Within AM05, Hf substituting for Ta (6-fold site) in Ta2VN3 (space group P-6) (8.33% Hf) is found to have a density of states within about 0.4 eV of the Fermi energy of 0.199 states/eV per atom.
MnCoGe2 (space group P6/mmm) was studied in WC, where its density of states within about 0.4 eV of the Fermi energy equals 0.672 states/eV per atom, its degree of spin polarisation around E_F equals 13.37 % and its maximum atom-resolved spin moment equals 1.699 μ_B.
Within DFT (PBEsol), an ultrathin sheet of YCI is found to have a density of states within about 0.4 eV of the Fermi energy of 0.244 states/eV per atom.
Within DFT (PBE), NiPt₃Si₄ (space group Pm) is found to have a density of states within about 0.4 eV of the Fermi energy of 0.281 states/eV per atom, a Voigt–Reuss–Hill shear modulus of 74.04 GPa and a Young's modulus (Voigt–Reuss–Hill average) of 194.4 GPa.
Within DFT (PBE), a Pb_{Nb} center (site 5 of 5) in ordered Ta₀.₃₇₅Nb₀.₆₂₅N (space group Pm) (20% Pb) is found to have a density of states within about 0.4 eV of the Fermi energy of 0.265 states/eV per atom.
Within DFT (PBE), Cu₅Mg₃ (space group C222) is found to have a density of states within about 0.4 eV of the Fermi energy of 0.304 states/eV per atom.
Within PBE+D3(BJ), a V_{S}⁰ center (next to 3 Ta) in MoTaS₂Se₂ (space group P3m1) (24-atom cell) (remark: doubtful) is found to have a density of states within about 0.4 eV of the Fermi energy of 0.329 states/eV per atom.
Within r2SCAN+rVV10, AlBaGe (space group P6̄m2) is found to have a density of states within about 0.4 eV of the Fermi energy of 0.486 states/eV per atom.